Task: estimate the EAM (force field) result for 4H-silver.
Answer: lowest zone-center optical phonon frequency (negative if imaginary) 52.22 cm-1

Q: What does DFT (PBEsol) give for eta-AuSn4 [Ccce] (-1.6% uniaxial strain along [001])?
A: The lowest zone-center optical phonon frequency (negative if imaginary) is 32.45 cm-1.

Task: estimate the PET-MAD-S 1.6 (machine-learned potential) result for TiWMoSi6 [Fmm2].
Answer: lowest zone-center optical phonon frequency (negative if imaginary) 149.5 cm-1

Q: What does DFT (PBEsol) give for CrB-type vanadium monoboride (+2.4% biaxial strain in the (100) plane, other dimensions held)?
A: The lowest zone-center optical phonon frequency (negative if imaginary) is 271.9 cm-1.

Q: What does MACE-MPA-0 (machine-learned potential) give for HfNbSi2CGe3 [Cm]?
A: The lowest zone-center optical phonon frequency (negative if imaginary) is 45.56 cm-1.

Task: estimate the SevenNet-l3i5 (machine-learned potential) result for ordered Hf0.5Zr0.5SiAs [P4mm].
Answer: lowest zone-center optical phonon frequency (negative if imaginary) 87.70 cm-1

Task: estimate the DFT (PBEsol) result for Ca2N2F [C2/c] (-2% biaxial strain in the (001) plane).
Answer: lowest zone-center optical phonon frequency (negative if imaginary) 141.0 cm-1

Task: estimate the DFT (r2SCAN) result for CsRb2TaTe4 [I-42m].
Answer: lowest zone-center optical phonon frequency (negative if imaginary) 33.65 cm-1, mean electronic dielectric constant ε∞ 4.359 and mean long-wavelength refractive index 2.088